DFT results

gallium monoarsenide, H interstitial (H_i), charge 0, spin 1/2, about C3v symmetry, nucleus: As with 4 Ga at 2.43 to 2.46 Å, 3.63 Å from the atom with the most spin, mean of 3 alike by HSE06 (remark: this charge is never the stable one; the isotropic part lacks core polarization; in a test radical the isotropic part was over 25% off the all-electron value) => ⁷⁵As isotropic hfcc 55.8 MHz, axial component T of the As-75 hyperfine tensor (A∥ = a_iso + 2T) -1.20 MHz
alpha-quartz silicon(IV) oxide, F-As pair (F_O–As_Si), charge -1, spin 1/2, about C1 symmetry, nucleus: As with 3 O at 1.83 to 2.04 Å, part of the defect and with the most spin by HSE06 (remark: this charge is never the stable one; the isotropic part lacks core polarization; in a test radical the isotropic part was over 25% off the all-electron value) => ⁷⁵As isotropic hfcc 219 MHz, axial component T of the As-75 hyperfine tensor (A∥ = a_iso + 2T) 291 MHz
4H-SiC (space group P63mc), As on Si's site next to interstitial N, 4H polytype, charge +1, spin 1/2, on the quasi-cubic site of Si, about C1 symmetry, nucleus: As with 4 C at 1.84 to 1.92 Å, part of the defect, 1.84 Å from the atom with the most spin by r²SCAN on HSE06 geometries (remark: the isotropic part lacks core polarization; in a test radical the isotropic part was over 25% off the all-electron value) => ⁷⁵As isotropic hfcc -69.2 MHz, axial component T of the As-75 hyperfine tensor (A∥ = a_iso + 2T) -6.28 MHz